## ScCrMo4 (space group C2/m, No. 12)
DFT-r2SCAN results
⟨dNN⟩ (Cr site, 8-fold coordination): 2.708 Å

## CrV2Te4 (space group Cm, No. 8)
DFT-PBEsol results
⟨dNN⟩ (Cr site, 8-fold coordination): 2.819 Å

## TaCr2Mo8 (space group C2/m, No. 12)
DFT-r2SCAN results
⟨dNN⟩ (Cr site, 8-fold coordination): 2.671 Å

## Cr2MoTe6 (space group C2/m, No. 12)
r2SCAN+rVV10 results
remark: doubtful
⟨dNN⟩ (Cr site, 8-fold coordination): 2.908 Å